{"compound": "gaseous PbMe4", "system": "name: tetramethyllead", "method": "binary-encounter-Bethe (BEB) theory on Hartree-Fock orbitals with an ωB97M-V threshold", "remark": "not checked against measurements; too low, as an outer core shell is left out", "total electron impact ionisation cross-section at 10 eV [Å²]": 0.536, "total electron impact ionisation cross-section at 12 eV [Å²]": 1.71, "total electron impact ionisation cross-section at 15 eV [Å²]": 3.27, "total electron impact ionisation cross-section at 20 eV [Å²]": 7.35, "total electron impact ionisation cross-section at 30 eV [Å²]": 12.7, "total electron impact ionisation cross-section at 50 eV [Å²]": 16.6}